DFT results

formula  space group  case  lab value  theory  remark  result
rhombohedral Ge₂MgO₆Zn  R3  substitutional N impurity at the O site (NO) (3-fold site), 1/24 substitution  -  r2SCAN+D3(BJ)-ATM  doubtful: it includes the strain energy of another functional's geometry  ΔE_sub 4.93 eV
monoclinic Hg₄Se₃Te₃Zn₂  Pm  -  -  PBE  doubtful: it includes the strain energy of another functional's geometry  ΔE_f -0.30 eV/atom
monoclinic CO₆Si₂  C2  neutral vacancy on the Si sublattice (VSi), 36-atom simulation cell  -  PBEsol  -  M_tot per cell 4 μ_B; maximum local spin moment 0.573 μ_B
monoclinic ordered Sc₀.₆Al₀.₄N  C2/m  (100)-oriented surface, 17.6 Å thick film  -  r2SCAN  -  EA 2.93 eV
monoclinic As₃Au₄Pb₂Sb  Cm  -  -  PBE  -  volume per atom 27.5 Å^3/atom
tetragonal Pb₄Pt  P4/nbm  -  a = 6.65, c = 5.97 Å (D1d)  PBEsol  -  lattice constant a 6.669 Å; c lattice constant 5.985 Å; density 12.78 g/cm³; mean nearest-neighbour distance 2.896 Å; minimum atomic pair distance r_min 2.896 Å
cubic CoSiV  F4̄3m  (110)-oriented surface, 7.7 Å thick film  -  r2SCAN  -  calculated E_gap 0.00 eV
monoclinic Al₃As₂Sb  Cm  substitutional Ge impurity at the Al site (GeAl) (next to 3 As and 1 Sb), 1/15 substitution  -  PBEsol+D3  doubtful: it includes the strain energy of another functional's geometry  ΔE_sub 1.48 eV
bismuth arsenide  -  slab model of the (100) surface, ca. 11 Å thick, outermost arsenic exchanged for antimony  -  PBE+D3(BJ)  -  workfunction 4.04 eV
tetragonal lithium calcium orthosilicate  I4̄2m  (100)-oriented surface, 7.6 Å thick film  -  HSE06@PBE  -  calculated minimum direct band gap 5.373 eV
monoclinic AgIn  C2/m  (100)-oriented surface, 4.9 Å thick film  -  vdW-DF-C09  -  surface energy 0.83 J m⁻²
monoclinic Al₅Cu₃Rh₂  Cm  -  -  PBE  -  DOS within ~0.2 eV of E_F 0.345 states/eV per atom